Calculated properties

CoPtFe (I4mm)
functional: PBEsol
average DOS within approximately ±0.2 eV of the Fermi level: 0.957 states/eV per atom
avg. Fermi velocity vF: 3.162 10⁵ m/s
degree of spin polarisation around EF: -63.64 %
maximum site-projected spin moment: 2.856 μ_B

NaLiAl₂Se₄ (P4/mmm), on the lattice of NaLiSc2Se4
functional: MS2
average DOS within approximately ±0.2 eV of the Fermi level: 0.347 states/eV per atom

ScYAl₂As₄ (I4/mmm)
functional: LAK
average DOS within approximately ±0.2 eV of the Fermi level: 0.208 states/eV per atom

ThSbTe (P4/nmm)
functional: PBEsol
average DOS within approximately ±0.2 eV of the Fermi level: 0.491 states/eV per atom
G_VRH: 34.78 GPa
Hill Young's modulus EH: 90.89 GPa
C11: 112.4 GPa
C12: 75.54 GPa
C13: 51.22 GPa

CsCl-type AuZn
functional: LDA (VWN)
average DOS within approximately ±0.2 eV of the Fermi level: 0.234 states/eV per atom
avg. Fermi velocity vF: 15.30 10⁵ m/s

Fe₂CoNi (P-6m2), +2% biaxial strain in the (11-20) plane, other dimensions held
functional: PBEsol
average DOS within approximately ±0.2 eV of the Fermi level: 1.236 states/eV per atom
avg. Fermi velocity vF: 2.295 10⁵ m/s
degree of spin polarisation around EF: -46.78 %
maximum site-projected spin moment: 2.333 μ_B
energy difference ΔE with respect to the unstrained lattice: 6.098 meV per atom
mean in-plane stress (negative in compression): 5.408 GPa

LaTiGa4 (P6/mmm), on the lattice of SrTiGa4
functional: PBE
average DOS within approximately ±0.2 eV of the Fermi level: 0.589 states/eV per atom

GdBi (Fm-3m)
functional: PBEsol
remark: doubtful: the average over energy may be far from the value at the Fermi level itself, and can even change the other way
average DOS within approximately ±0.2 eV of the Fermi level: 0.186 states/eV per atom
avg. Fermi velocity vF: 4.271 10⁵ m/s
degree of spin polarisation around EF: -9.30 %

TiTaSi₂ (P-6m2), -3.6% biaxial strain in the (010) plane
functional: LDA
average DOS within approximately ±0.2 eV of the Fermi level: 0.582 states/eV per atom
avg. Fermi velocity vF: 5.001 10⁵ m/s

NbW2Mo2 (Fmmm), +2% uniaxial strain along [100], other dimensions held
functional: PBE
average DOS within approximately ±0.2 eV of the Fermi level: 0.495 states/eV per atom
energy difference ΔE with respect to the unstrained lattice: 8.229 meV per atom
uniaxial stress (tension positive): 8.376 GPa

GaAlNSb (R3m)
functional: r²SCAN
remark: doubtful
average DOS within approximately ±0.2 eV of the Fermi level: 0.238 states/eV per atom
avg. Fermi velocity vF: 9.339 10⁵ m/s

Pt₄IrAl₃ (P3m1)
functional: PBE
average DOS within approximately ±0.2 eV of the Fermi level: 0.503 states/eV per atom

Hf₂RuNb₂N₅ (R3m)
functional: r²SCAN
remark: doubtful
average DOS within approximately ±0.2 eV of the Fermi level: 0.247 states/eV per atom

ordered Sn₀.₅Ge₀.₂₅Si₀.₂₅ (R3m), -3% uniaxial strain along [0001], other dimensions held
functional: PBEsol
average DOS within approximately ±0.2 eV of the Fermi level: 0.188 states/eV per atom
energy difference ΔE with respect to the unstrained lattice: 8.286 meV per atom
uniaxial stress (tension positive): -3.100 GPa

Sn₂Si₃CGe₄ (R3m), at 4 GPa
functional: rev-vdW-DF2
average DOS within approximately ±0.2 eV of the Fermi level: 0.151 states/eV per atom

Mn3Sn (P63/mmc), -1% biaxial strain in the (0001) plane
functional: PBEsol
remark: doubtful
average DOS within approximately ±0.2 eV of the Fermi level: 0.953 states/eV per atom
degree of spin polarisation around EF: 22.42 %

Cd2SSe (P4/mmm)
functional: PBE
remark: doubtful
average DOS within approximately ±0.2 eV of the Fermi level: 0.103 states/eV per atom

Ge₂Si (Fm-3m)
functional: LDA
average DOS within approximately ±0.2 eV of the Fermi level: 0.532 states/eV per atom
avg. Fermi velocity vF: 10.94 10⁵ m/s

ordered TiSi₀.₅Ge₀.₅ (Pmma), +2% biaxial strain in the (010) plane
functional: PBEsol
average DOS within approximately ±0.2 eV of the Fermi level: 0.654 states/eV per atom
mean in-plane stress (negative in compression): 2.285 GPa

ZrSnTe₄, 2D form
functional: r²SCAN
average DOS within approximately ±0.2 eV of the Fermi level: 0.258 states/eV per atom

Co₂NiSi₃ (P-3m1), on the lattice of Co2NiAl3
functional: PBE
average DOS within approximately ±0.2 eV of the Fermi level: 0.558 states/eV per atom

MnCoFe₆ (Pmm2)
functional: PBE
average DOS within approximately ±0.2 eV of the Fermi level: 1.277 states/eV per atom

WTiSSe₃ (P3m1), -4.5% biaxial strain in the (0001) plane
functional: r2SCAN+rVV10
average DOS within approximately ±0.2 eV of the Fermi level: 0.241 states/eV per atom

B3 hafnium nitride
functional: r2SCAN+rVV10
average DOS within approximately ±0.2 eV of the Fermi level: 0.292 states/eV per atom
avg. Fermi velocity vF: 7.963 10⁵ m/s